With r2SCAN, we obtain for Y3Ag2In9 intermetallic in No. 71 a g(EF) of 0.40 per eV per atom.